As measured, unstrained Cr3Ge (A15, Pm-3n) has a band gap of 0 eV (a metal, no gap). Cr3Ge in Pm-3n (-3% biaxial strain in the (111) plane) was studied in DFT (LDA), where its calculated Eg equals 0.00 eV.

Within hybrid DFT (HSE06), La2Cu in P-3m1, no. 164 is found to have a calculated Eg of 0.00 eV.

Within DFT (LDA), Rb2LiBi in Cmcm is found to have a calculated Eg of 0.46 eV.

Within HSE03, CdHg2S3 in I-4m2 is found to have a calculated Eg of 0.78 eV.

Within DFT (LDA), Nb3Au2 in I4/mmm, no. 139 (+2.4% biaxial strain parallel to (001), zero out-of-plane strain) is found to have a calculated Eg of 0.00 eV.

Al2CO in R-3m (at 3 GPa) was studied in DFT (PBEsol), where its calculated Eg equals 0.65 eV.

Within evGW@r2SCAN, HfSSe in P3m1, no. 156 (biaxially strained by -1.5% in the (0001) plane) is found to have a calculated Eg of 1.66 eV.

Within r2SCAN+D3(BJ)-ATM, ordered AlAs0.8Sb0.2 in I-4m2, no. 119 is found to have a calculated Eg of 1.45 eV.

Ba2Mn4Pb3Ge in Amm2, no. 38 was studied in hybrid DFT (HSE06) (remark: not the ground state), where its calculated Eg equals 0.00 eV.

Within DFT (r2SCAN), Zr2Cd3 in P4/nmm (on the lattice of Zr2Au3) is found to have a calculated Eg of 0.00 eV.

Within SCAN, ZrTaGaC in P-3m1, no. 164 is found to have a calculated Eg of 0.00 eV.

Within hybrid DFT (HSE06), KAuCl2 in C2/m, no. 12 is found to have a calculated Eg of 5.03 eV.

Pb5Se4Te in R-3m (at 4 GPa) was studied in HISS, where its calculated Eg equals 0.69 eV.

PtBr2 in P2_1/c, no. 14 was studied in MGGAC, where its calculated Eg equals 2.09 eV.

Within HSE12s, ordered YGa0.5Al0.5N2 in P3m1, no. 156 is found to have a calculated Eg of 2.69 eV.

Within hybrid DFT (HSE06), B2PSb in R3m is found to have a calculated Eg of 0.90 eV.

MnCo4Ga3 in R-3m (-3.6% biaxial strain in the (0001) plane, other dimensions held) was studied in hybrid DFT (HSE06), where its calculated Eg equals 0.00 eV.

Experiment gives V2AlC (MAX phase) a band gap of 0 eV (metallic, no gap). Within hybrid DFT (HSE06), V2AlC in R3m is found to have a calculated Eg of 0.00 eV.

Within hybrid DFT (HSE06), Ru3Ir in P-6m2, no. 187 is found to have a calculated Eg of 0.00 eV.

ordered In0.5Al0.5S in P-1, no. 2 was studied in hybrid DFT (HSE06), where its calculated Eg equals 0.88 eV.

Within hybrid DFT (HSE06), Mg2CdO3 in P-3m1, no. 164 (at 6 GPa) is found to have a calculated Eg of 3.84 eV.

AuAlS2 in C2/c (+1.5% biaxial strain in the (001) plane) was studied in rev-vdW-DF2, where its calculated Eg equals 0.79 eV.

SnPbSi6 in P-42m, no. 111 was studied in HLE17, where its calculated Eg equals 0.50 eV.

Nb4C2SiSn in P-6m2 (on the lattice of Hf4C2SiSn) was studied in DFT (PBEsol), where its calculated Eg equals 0.00 eV.